[DFT-PBEsol] ordered Mg0.25Cd0.25Zn0.5Te0.25Se0.75 (Cm, monoclinic), applied [010]–[001] shear of +2.25% (remark: doubtful): ε∞ (isotropic average) = 7.128, directionally averaged long-wavelength refractive index = 2.670
[OFR2] AlCuPt2 (P4/mmm, tetragonal): V/N = 13.6 Å^3/atom
[DFT-r2SCAN] FeI4Li (I-4, tetragonal) (remark: not the ground state): heat of formation = -0.85 eV/atom
[DFT-PBEsol] Al2Ga2Y (I4/mmm, tetragonal): heat of formation = -0.28 eV/atom